Computed values

Ca2YAu2AgIn3 (Amm2, No. 38), (0 1 0)-oriented surface, film 13.5 angstroms in thickness
functional: HSE06 hybrid DFT
remark: doubtful
density of states within about 0.2 eV of the Fermi level: 0.524 states/eV per atom

TiTaMo4 intermetallic (Cmmm, No. 65), (1 0 0)-oriented surface, film 8.9 angstroms in thickness
functional: HSE06 hybrid DFT
calculated band gap: 0.00 eV